Calculated properties

GeSc₂S₂Te₂, nanosheet; r²SCAN+rVV10 (remark: doubtful); work function Φ 5.44 eV
TiSi (titanium monosilicide) in Cmmm; LAK; cell volume per atom 14.7 Å³ per atom
CdZnTe2 in P3m1, +1.6% uniaxial strain along [1-100], other dimensions held; PBEsol; average nearest-neighbour interatomic distance 2.690 Å; smallest first-neighbour distance of cadmium 2.785 Å; longest Cd bond length in the first coordination shell 2.812 Å
GaInTe₃ in P6₃/mmc; r2SCAN (remark: doubtful); c44 17.54 GPa; ν_VRH 0.389
Co3Pd5Ni2 in P3m1, -1.5% uniaxial strain along [11-20]; SevenNet-l3i5 (machine-learned potential); E_strained − E_unstrained 1.741 meV atom⁻¹; uniaxial stress (+ tensile, − compressive) -2.892 GPa
AlGaInP₃ in P3m1; PBEsol; cell volume per atom 21.9 Å³ per atom
SnFe₆As in P6̄m2, -3% biaxial strain in (0001), no Poisson relaxation; CHGNet 0.3.0 (machine-learned potential); E_strained − E_unstrained 15.64 meV atom⁻¹; mean biaxial stress (tension positive) -7.334 GPa
In2GaSb2As in P3m1; SevenNet-0 (machine-learned potential) (remark: without LO-TO splitting); ω_max(Γ) 188 1/cm
Cd₂I₃Cl in R3̄m, +1.6% equibiaxial strain in (0001); PBE+D3(BJ); effective mass of electrons 0.47 m_e
La3Fe2AlO9 in Cmmm; PBEsol; lattice constant a 5.385 Å; lattice parameter b 16.16 Å; length of lattice vector c 3.797 Å; ρ_calc 7.030 g/cm^3; average nearest-neighbour interatomic distance 2.039 Å
VLiSSe in Cm; PBEsol; mean density of states in a window of roughly ±0.4 eV centred on EF 0.615 states/eV per atom; max. atomic spin moment ms 1.351 μB
Al₃GaInP₅ in Imm2, +1.2% equibiaxial strain in (010); PET-OMat-S (machine-learned potential); E_strained − E_unstrained 3.098 meV atom⁻¹; mean biaxial stress (tension positive) 1.872 GPa
Mn₃CdTe₄ in P3̄m1, FM state; r2SCAN; mean density of states in a window of roughly ±0.4 eV centred on EF 0.358 states/eV per atom; spin polarisation of the electronic states near the Fermi level 13.44 %; max. atomic spin moment ms 4.345 μB
VHfN₂ in P6̄m2; PBE; calculated energy band gap 0.00 eV
In4P3N in P-43m, +0.8% biaxial strain in the (001) plane; PBE; cell volume per atom 23.7 Å³ per atom
Y2Ni3Ga9 in Cmcm; PBE; lattice constant a 12.85 Å; lattice parameter b 7.452 Å; length of lattice vector c 9.485 Å